Relaxed structures from a DFT study of the reaction Al(CH3)2Cl* → Al(CH3)2* + Cl* on Al/Co-terminated CoAl(110) precovered with 3.3 CH2CHCH2 per nm²

They can include metastable forms and reference structures, such as a clean host or a free molecule. Learned potentials proposed many of the starting structures, and made any amorphous part.

A slab (Al32C9Co32H15), relaxed in rev-vdW-DF2 with the first 32 atoms held:
88
Lattice="9.8332 0 0 -3.2777 9.2708 0 0 0 22.5" pbc="T T F"
Al 0 0 6
Co 2.458 0 6
Al 4.917 0 6
Co 7.375 0 6
Co -0.819 2.318 6
Al 1.639 2.318 6
Co 4.097 2.318 6
Al 6.555 2.318 6
Al -1.639 4.635 6
Co 0.819 4.635 6
Al 3.278 4.635 6
Co 5.736 4.635 6
Co -2.458 6.953 6
Al 0 6.953 6
Co 2.458 6.953 6
Al 4.917 6.953 6
Co 0.819 1.159 8.007
Al 3.278 1.159 8.007
Co 5.736 1.159 8.007
Al 8.194 1.159 8.007
Al 0 3.477 8.007
Co 2.458 3.477 8.007
Al 4.917 3.477 8.007
Co 7.375 3.477 8.007
Co -0.819 5.794 8.007
Al 1.639 5.794 8.007
Co 4.097 5.794 8.007
Al 6.555 5.794 8.007
Al -1.639 8.112 8.007
Co 0.819 8.112 8.007
Al 3.278 8.112 8.007
Co 5.736 8.112 8.007
Al 0.009 0 10.043
Co 2.456 0.009 10.015
Al 1.636 2.312 10.006
Co 4.11 2.293 9.995
Al 6.536 2.312 10.034
Co 9.008 2.317 9.995
Co 0.801 4.637 9.985
Al 3.284 4.642 9.982
Co 5.749 4.639 9.976
Al 8.182 4.626 10.046
Co -2.435 6.944 10.03
Al 0.008 6.942 10.027
Co 2.455 6.976 9.986
Al 4.93 6.96 10.03
Co 4.091 9.269 10.015
Al 1.637 9.259 10.057
Co 2.478 3.473 11.881
Co 4.106 5.798 11.929
Al 8.202 1.163 11.97
Al -0.002 3.488 11.991
Al 4.871 3.544 12.003
Al 1.715 5.745 11.993
Co 0.798 8.006 12.034
Al -1.601 8.119 12.013
Co 0.839 1.198 12.117
Al 3.305 1.172 12.054
Co 5.737 1.153 12.14
Co 7.293 3.404 12.053
Co -0.792 5.73 12.094
Al 6.539 5.797 12.067
Al 3.305 8.083 12.065
Co 5.809 8.155 12.098
C -0.278 7.63 13.857
C -0.092 0.786 13.987
C 6.774 3.081 14.011
C -0.131 5.122 13.966
C -0.923 6.314 14.019
C 4.976 1.265 14.08
C 1.214 1.372 14.112
C 6.351 1.665 14.061
H 0.809 7.612 14.092
C 6.128 8.621 14.073
H 8.92 1.47 14.246
H 0.938 5.222 14.217
H 4.246 2.043 14.348
H 5.995 3.757 14.406
H -0.558 4.233 14.446
H 4.755 0.3 14.542
H 7.061 0.942 14.478
H 1.263 2.408 14.461
H -1.898 6.273 14.52
H -0.755 8.417 14.453
H 2.01 0.771 14.56
H 7.703 3.268 14.576
H 6.912 8.02 14.552
H 5.178 8.426 14.591
